compound; symmetry; functional; heat of formation [eV/atom]
CZr₉; P3̄m1, #164; DFT-r2SCAN; -0.14
Mn₃Sb₂; P4̄m2, #115; DFT-r2SCAN; -0.12
ZnZrGeO5; Pbam; r2SCAN+U; -2.53
Cu₁₂Fe₁₇O₄₀Ru; C2/m, #12; DFT-r2SCAN; -1.29